hafnium titanium silicide (HfTi₃Si₄) in Pm, monoclinic, neutral v_Ti defect (site 3 of 3), vs. pure elements, 32 atoms/cell by PBEsol -> formation energy E_f 3.47 eV
bismuth niobium vanadium oxide (Bi₂NbVO₈) in I-4m2, tetragonal, (100)-oriented surface, 7.4-Å-thick slab by PBEsol -> surface energy σ 0.33 J/m^2
AuCuSn₈ intermetallic in C222, orthorhombic by PBE -> formation energy -0.02 eV/atom
GaInAsSb in P3m1, trigonal, (11-20)-oriented surface, 8.7-Å-thick slab by PBEsol -> ionization potential (IP) 4.84 eV
zircon-type ThGeO₄ by r2SCAN+D3(BJ) -> ε(0) 13.4
rock-salt ScN, (110)-oriented surface, 12.7-Å-thick slab by PBEsol -> surface energy σ 2.89 J/m^2
InAl3O6 in Cm by PBE -> theoretical density 4.450 g/cc, average nearest-neighbour interatomic distance 1.835 Å, cell parameter a 12.41 Å, b 3.070 Å, unit-cell edge length c 5.862 Å, lattice angle β of the conventional cell 102.8 deg
GeCrTe₃ in R-3, rhombohedral, atomically thin sheet, 1 monolayer by HSE06 -> ionization potential (IP) 5.16 eV